DFT results

Calculations on an O atom (neighbours Ga at 1.80 Å (which has 4 O), Ga at 1.81 Å (4 O), In at 2.60 Å (6 O)) in amorphous indium gallium zinc oxide with an atomic ratio of In:Ga:Zn = 2:1:1 (defect-free, melt-quenched sample 2, broadened by 1 eV, energy scale aligned to the experimental peak of ZnO) with r2SCAN with half a core hole (remark: such values missed their lab check; a learned potential made the glass) yield a leading-edge position of the O K-edge XAS at σ_abs = 0.25 Mb of 532.13 eV, an O K-edge XAS centroid (528–548 eV) of 539.09 eV, an O K-edge XAS peak position (1st of 3 peaks) of 535.2 eV, an E_peak (O K-edge XAS, 2nd of 3 peaks) of 538.3 eV and an energy of the 3rd of 3 peaks in the O K-edge XAS spectrum of 545.8 eV.
Calculations on an O atom (bonded to 1 In, 1 Ga and 1 Zn; 3.59 Å from the defect) at an O vacancy holding two H (charge +2; as one H on metal and a hydroxyl; the missing O was bonded to 3 In and 1 Ga; nearest metals In at 2.1 Å, In at 2.2 Å, Ga at 2.3 Å, In at 2.4 Å and Ga at 3.4 Å) in amorphous form of InGaZnO4 with r2SCAN (remark: such values missed their lab check; a learned potential made the glass) yield a C_Q (e²qQ/h) of ¹⁷O of 4.76 MHz and a quadrupolar asymmetry parameter η_Q of 0.38.